Calculated properties

We ran mBEEF on I substituting for S in a sheet of InBiS (1 in 12) (remark: doubtful: it includes the strain energy of another functional's geometry) and found that its substitution energy E_sub is 1.27 eV. We ran rVV10 on Se-site As (As_{Se}) in trigonal ordered WSe0.5Te1.5 [P-3m1, no. 164] (1/8 substitution) (remark: doubtful) and found that its substitution energy E_sub is 1.23 eV. When O-site Cl (Cl_{O}) in anti-K2NiF4-type Ca4Bi2O (1/5 substitution) is calculated with SevenNet-0 (machine-learned potential), the substitution energy E_sub is 2.20 eV. When vanadium-site Ge (Ge_{V}) in cubic CsVCl6 [F-43m, no. 216] (1/4 substitution) is calculated with optPBE-vdW, the substitution energy E_sub is 2.95 eV.